{"compound": "tetragonal Ag4Mg2Sr5Ba", "space_group": "#139", "method": "rMS-RPBEl", "remark": "doubtful: it includes the strain energy of another functional's geometry", "energy of formation [eV per atom]": -0.1}